Simulation summary

| compound | system | method | remark | Bader charge of the reacting W atom at the transition state [e] | Bader charge of the reacting H atom at the transition state [e] |
|---|---|---|---|---|---|
| clean monoclinic WO3(001) | reaction MeOH → OMe* + H* (dissociative adsorption), 1.08 nm² cell | r²SCAN+rVV10 | the saddle may be that of another motion | 3.19 | 0.63 |